First-principles data

HSE06 hybrid DFT gives a substitutional Mo impurity at the Ti site (Mo_Ti) in tetragonal lead titanate a configuration-coordinate crossing-point barrier for electron capture by the +2 charge state of 0.15 eV.
DD-RSH-CAM gives a substitutional Zr impurity at the Ge site (Zr_Ge) in α-quartz germanium dioxide (P3121) (remark: a charge may not be stable) a configuration-coordinate crossing-point barrier for electron capture by the +1 charge state of 1.22 eV.